DFT results

[r²SCAN+SOC] Au2AgZn4 (R-3m): volume per atom = 16.5 Å³ per atom
[PET-OMat-S (machine-learned potential)] Sr2AuN (R3m): heat of formation = -0.65 eV atom⁻¹
[DFT-r2SCAN] In3Ga3S8 (Imm2), neutral S vacancy (site 2 of 4), 28-atom cell: average nearest-neighbor outward relaxation at the defect site = -0.351 Å, greatest distance moved by any host atom = 1.169 Å
[HISS] Ta5CN4 (P-6m2): incompressibility = 375 GPa
[BEEF-vdW] La2PtSe(11-20) surface (R-3m), thickness t = 12.4 Å (remark: doubtful: it includes the strain energy of another functional's geometry): specific surface energy = 0.90 J/m^2
[SevenNet-l3i5 (machine-learned potential)] HfZrCS (P-3m1), neutral antisite S on the C sublattice (S_{C}) (next to 6 Zr), 32-atom supercell, referenced to the pure elements: ΔEf = -0.42 eV
[MS2] SnPtSe4 (C2/m): harmonic mean of the directional hole effective masses = 0.445 m₀
[DFT-r2SCAN] CaZnGa3(100) surface (I4mm), thickness t = 4.1 Å: density of states within about 0.2 eV of the Fermi energy = 0.447 states/eV per atom